Calculations on Nb8Tl (I4/mmm) with r²SCAN yield an elastic constant C33 of 246.2 GPa, an elastic constant C44 of 49.08 GPa and a ν_VRH of 0.401.
With HSE, we obtain for SnInTa4C2 (P-6m2) an elastic constant C33 of 308.6 GPa, an elastic constant C44 of 112.7 GPa, a ν_VRH of 0.273, a speed of sound (longitudinal, polycrystalline) of 4.987 km/s, a polycrystalline transverse sound velocity of 2.787 km/s and a Debye temperature from elastic constants of 370.3 K.